Simulation summary

Within PBEsol+SOC, ZrPdIn2 [P4/mmm] is found to have an E$_{f}$ of -0.5 eV atom⁻¹.
Within vdW-DF-cx, Sn4Ge7Si [P3m1] (remark: doubtful: it includes the strain energy of another functional's geometry) is found to have an E$_{f}$ of 0.1 eV atom⁻¹.
Within SevenNet-l3i5 (machine-learned potential), Ca$_{4}$Sc$_{2}$Ga$_{4}$O$_{13}$ [I-42m] is found to have an E$_{f}$ of -2.6 eV atom⁻¹.
BaMo$_{2}$O$_{4}$ [Cmcm] was studied in HSE06, where its E$_{f}$ equals -1.8 eV atom⁻¹.